1. ordered AlSe0.5S0.5, nanosheet, in-plane ε_xx = ε_yy = +2%: DFT (PBE) electron band mass 0.49 mₑ
2. indium gallium zinc oxide (InGaZnO4) (R3m), ε_biax = +1.5% in the (0001) plane: DFT (PBE) electron band mass 0.18 mₑ; vs experiment: unstrained InGaZnO4 (amorphous): electron mass 0.34 m_e